First-principles data

Compound; Symmetry; System; Theory; Remark; Result
intermetallic MgPt₁₂Ga₃; P4/mmm; -; r²SCAN; -; electronic density of states near the Fermi level (within about 0.4 eV) 0.606 states/eV per atom
Al2Ga3NP4; C2; -; r²SCAN; -; "hole conductivity effective mass (directional harmonic mean) 0.344 m_0; formation energy referenced to the I4̄ phases of Al₅NP₄ and Ga₅NP₄ -16.00 meV/atom"
trigonal Na₃InCl₆ (0001) surface; -; 18.5 Å slab; SevenNet-l3i5 (machine-learned potential); -; surface energy γ 0.07 J m-2
intermetallic AgZn₄ (101) surface; I4/mmm; 8.2 Å slab; HSE06; doubtful: it includes the strain energy of another functional's geometry; surface energy γ 0.68 J m-2
tantalum niobium chromium carbide Ta₃Nb₂CrC₆; P3m1; nickel on the chromium site (Ni_Cr), sublattice concentration 1/4; r²SCAN; -; "lattice parameter along the a axis 3.151 Å; unit-cell parameter c 15.15 Å; doped-site bond distance d_avg, averaged over the 6 nearest neighbours 2.172 Å; atomic volume change ΔΩ/Ω0 -0.026 %"
intermetallic WPd₇; I4/mmm; -; EAM (force field); -; bulk modulus K 174 GPa
scandium oxide Sc₆O₅; C2/m; neutral oxygen vacancy (V_O) (site 2 of 3), supercell size: 33 atoms; r²SCAN; -; "mean outward displacement of first-shell atoms from the defect site 0.015 Å; max. displacement of host atoms 0.054 Å"
gallium aluminum arsenide Ga₄Al₃As₇; Imm2; sulfur on the arsenic site (S_As) (site 4 of 7), sublattice concentration 1/14; PBEsol; -; energy of substitution 0.34 eV
indium tin telluride In₄SnTe₅; I4/mmm; (100) surface, 8.8 Å slab; HSE06; doubtful: it includes the strain energy of another functional's geometry; surface energy γ 0.20 J m-2
lanthanum palladium zinc silicide LaPdZn₂Si; Imm2; (010) surface, 8.6 Å slab; PBEsol; -; surface energy γ 1.28 J m-2
L10 CoPt; P4/mmm; calcium on the platinum site (Ca_Pt), sublattice concentration 1/16; HSE06; -; energy of substitution 1.30 eV
GaAlNAs; P222₁; selenium on the arsenic site (Se_As), sublattice concentration 1/8; PET-MAD-S 1.6 (machine-learned potential); -; energy of substitution -0.73 eV
ordered WSe₀.₅Te₁.₅; Cm; two-dimensional structure, 1 monolayer; HSE06; -; calculated min. direct gap 1.601 eV
ZrAgAl; Cmcm; (110) surface, 9.1 Å film; WC; -; electronic density of states near the Fermi level (within about 0.2 eV) 0.799 states/eV per atom
intermetallic Ir₂RhAl₃; P4/mmm; neutral aluminum-on-iridium antisite (Al_Ir), 24-atom supercell, elemental reference states; MACE-MPA-0 (machine-learned potential); -; E_form 2.37 eV
magnesium aluminum selenide MgAl₂Se₄; R3̄m; two-dimensional structure, 1 monolayer; r2SCAN+D4; doubtful: it includes the strain energy of another functional's geometry; ΔEf -1.12 eV per atom
eta-Ti₄Cu₂O; -; lithium on the copper site (Li_Cu), sublattice concentration 1/8; HSE03; -; "electronic density of states near the Fermi level (within about 0.4 eV) 0.431 states/eV per atom; spin polarization ratio near the Fermi energy -8.25 %; total spin moment ms of the cell 6.989 μ_B; maximum site-projected spin moment 0.594 μ_B"
intermetallic Y₂Pd₄GaSn₃; P4̄m2; neutral palladium vacancy (V_Pd) (site 3 of 3), supercell size: 30 atoms; HSE06; -; electronic density of states near the Fermi level (within about 0.4 eV) 0.435 states/eV per atom
ordered Ge₀.₆Si₀.₄; Imm2; tin on the silicon site (Sn_Si) (site 2 of 4), sublattice concentration 1/20; PET-OMat-S (machine-learned potential); -; energy of substitution 0.27 eV
ordered Zr₂Ge₀.₅Si₀.₅ (101) surface; P4/mcc; 4.1 Å slab; HSE06; -; work function Φ 3.53 eV
intermetallic FeW₃; Fm3̄m; copper on the tungsten site (Cu_W) (next to 8 W), sublattice concentration 1/24; r²SCAN; -; "lattice parameter along the a axis 6.192 Å; doped-site bond distance d_avg, averaged over the 8 nearest neighbours 2.657 Å; atomic volume change ΔΩ/Ω0 -1.174 %"
tungsten dinitride; Fd3̄m; tantalum on the tungsten site (Ta_W), sublattice concentration 1/8; r²SCAN; -; energy of substitution -0.11 eV
KMnSbCl₆; P312; -; HSE06; -; "calculated largest spacing between adjacent energy levels near the Fermi level 4.221 eV; calculated electronic gap between occupied and empty levels 4.221 eV; maximum site-projected spin moment 4.574 μ_B"
intermetallic ScZr₄Co₅; P4/mmm; -; r²SCAN; -; "electronic density of states near the Fermi level (within about 0.2 eV) 0.494 states/eV per atom; spin polarization ratio near the Fermi energy 56.25 %; maximum site-projected spin moment 1.458 μ_B"
Zr3MoV2Si3; Amm2; -; r²SCAN; -; net magnetic moment μ 0.44 μ_B/atom
r-TiAl₂; -; cobalt on the aluminum site (Co_Al) (next to 8 Al and 4 Ti), sublattice concentration 1/16; SOGGA; -; energy of substitution 0.29 eV
platinum zinc germanide Pt₂ZnGe₂; -; thin (112̄0)-oriented layer, around 9 Å in thickness, indices relative to the ordered structure's axes; PBEsol; -; work function Φ 4.55 eV
intermetallic Ir₂Co₂NiAl₅; -; thin (110)-oriented layer, film thickness ca. 8 Å, Miller indices {101} in the underlying tetragonal lattice, Si substitution at the outermost Al positions; HSE06; -; calculated bandgap energy 0.00 eV
HfZr2Pt2NiAl3; Amm2; -; HSE06; -; electronic density of states near the Fermi level (within about 0.4 eV) 0.256 states/eV per atom
Cd₂HgSeTe₂; P3m1; -; r2SCAN+SOC; -; ΔEf -0.48 eV per atom
manganese(II) fluorosulfate; P3̄; -; LDA+U; -; V/N 12.6 Å³ per atom
intermetallic Ti₄MoCo₃ (110) surface; P4/mmm; 10.7 Å slab; HSE12; -; electronic density of states near the Fermi level (within about 0.2 eV) 0.353 states/eV per atom